interstitial H near the interface of amorphous La2O3 on amorphous SiO2, 4.0 Å into the amorphous La2O3 from interface 1, bonded to 1 La + 1 O at charge +1, bonded to 3 La at charge -1 by HISS (remark: one site in one model; includes a wider rearrangement of the stack; the same calculation in HSE06 missed its lab check) -> (+1/-1) charge transition level above the a-La2O3 VBM 3.89 eV